Simulation summary

Compound	Space group	Functional	Remark	Highest phonon wavenumber at q = 0 (without LO–TO splitting) [cm⁻¹]	experiment
hexagonal VW3Se8	P-6m2, hexagonal	r2SCAN+rVV10	without LO-TO splitting	361	-
triclinic Ni7PtSi8	P-1, triclinic	r²SCAN	without LO-TO splitting	430	-
triclinic AgPdF6	P-1, triclinic	r²SCAN	without LO-TO splitting	590	-
tetragonal Sr2SiO3Cl2	I4/m, tetragonal	r²SCAN	without LO-TO splitting	1052	-
CuRhGeS4	Imma	r²SCAN	without LO-TO splitting	406	-
rhombohedral LaBiO3	R-3, rhombohedral	r²SCAN	without LO-TO splitting	566	-
monoclinic Gd2Ge2O7	C2/m, monoclinic	r²SCAN	without LO-TO splitting	946	-
rhombohedral Mg3Ni3MnO8	R-3m, rhombohedral	r2SCAN+U	without LO-TO splitting	608	-
monoclinic C14H10Li2O6	P21/c, monoclinic	r2SCAN+rVV10	without LO-TO splitting	3506	-
monoclinic Cs2Ba2US6	C2/m, monoclinic	r2SCAN+rVV10	without LO-TO splitting	336	-
monoclinic EuAl3(BO3)4	C2, monoclinic	r²SCAN	without LO-TO splitting	1374	-
hexagonal ZrCo3B2	P6/mmm, hexagonal	r²SCAN	has imaginary modes; without LO-TO splitting	660	-
rhombohedral Rb2Mo(IO3)6	R-3, rhombohedral	r²SCAN	has imaginary modes; without LO-TO splitting	811	-
tetragonal TbPd2Ge2	I4/mmm, tetragonal	r²SCAN	without LO-TO splitting	264	-
sanbornite (BaSi2O5)	-	r²SCAN	without LO-TO splitting	1175	-
PdIr2F9	P321	r²SCAN	without LO-TO splitting	594	-
orthorhombic Mo2C	Pnnm, orthorhombic	r²SCAN	without LO-TO splitting	658	-
orthorhombic NiCoGeO4	Imma, orthorhombic	r2SCAN+U	without LO-TO splitting	749	-
monoclinic Ba2Se3	C2/m, monoclinic	r2SCAN+rVV10	without LO-TO splitting	156	-
Ca6NbO8	Fm-3m	PBEsol+U	without LO-TO splitting	592	-
monoclinic Ag2CuP4O12	C2/c, monoclinic	r²SCAN	without LO-TO splitting	1280	-
rhombohedral La3BiO6	R-3, rhombohedral	r²SCAN	without LO-TO splitting	513	-
Ta8W	I4/mmm	r²SCAN	without LO-TO splitting	155	-
orthorhombic CrB2O6	Ibam, orthorhombic	r²SCAN	has imaginary modes; without LO-TO splitting	1217	-
CoPtO2	R-3m	r2SCAN+U	without LO-TO splitting	745	highest zone-centre phonon = 728 cm⁻¹ (delafossite, A1g, highest of Raman-active modes only, Raman scattering)
monoclinic C6H6ClNO2	P21/m, monoclinic	r2SCAN+rVV10	without LO-TO splitting	3296	-
monoclinic ZrAsO4	Cm, monoclinic	r²SCAN	without LO-TO splitting	926	-
alpha-LaS2	P21/c, monoclinic	r²SCAN	without LO-TO splitting	421	-
monoclinic FeV2O6	C2/m, monoclinic	r2SCAN+U	without LO-TO splitting	926	-
orthorhombic Ag2CdSnSe2S2	Fmm2, orthorhombic	r2SCAN+rVV10	without LO-TO splitting	324	-
orthorhombic Sm(SeO3)Cl	Pnma, orthorhombic	r²SCAN	without LO-TO splitting	872	-
La3Co2ScO9	P-3m1	r2SCAN+U	has imaginary modes; without LO-TO splitting	824	-